DFT results

* YCu3Al2 in P6/mmm, #191, neutral Y-on-Al antisite defect (Y_Al), 54-atom cell, chemical potentials of the pure elements: rev-vdW-DF2 (remark: doubtful: it includes the strain energy of another functional's geometry) defect formation enthalpy ΔHf 1.80 eV
* (100) CaLa4Te5 surface in I4/mmm, #139, thickness t = 9.0 Å: r2SCAN surface energy per unit area 0.75 J/m^2
* nickel monoselenide (NiSe) in R-3m, #166, nanosheet, layer count 2: r2SCAN+D3(BJ) calculated band gap 0.00 eV
* WMoCr in P3m1, #156: HSE06 calculated band gap 0.00 eV
* EuGa in C2/m, #12: BEEF-vdW (remark: doubtful: it includes the strain energy of another functional's geometry) enthalpy of formation -0.45 eV/atom
* Bi2AsSe in R-3m, (10-10) surface, 10.6 Å film: HSE06 calculated band gap 0.00 eV
* (11-20) La4Te3S surface in R-3m, #166, thickness t = 10.9 Å: PBEsol WF 2.75 eV
* Ca2Ga2O5 in Ima2, #46, Cd substitutional on Ca (Cd_Ca), sublattice concentration 1/8: HSEsol calculated largest eigenvalue gap in the neighborhood of the Fermi level 3.879 eV, calculated HOMO-LUMO gap 3.879 eV
* BaMnRuP2 in I-4m2, #119: SevenNet-l3i5 (machine-learned potential) lowest Γ-point phonon frequency excluding acoustic modes (imaginary reported as negative) 77.30 1/cm
* Y2Cu2GeSn in P3m1, (11-20) surface, 4.4 Å film: HSE06 VBM depth below vacuum 3.54 eV
* α-As2Te3 in C2/m: vdW-DF2 calculated largest eigenvalue gap in the neighborhood of the Fermi level 0.508 eV, calculated HOMO-LUMO gap 0.508 eV; vs measured: band gap 1.0 eV (monoclinic, 0 K)
* Ti5CuSb2 in I4/mcm, Hf substituting for Ti (6-fold site), 10% Hf: HSE12 density of states N(E) averaged over approximately EF ± 0.4 eV 0.559 states/eV per atom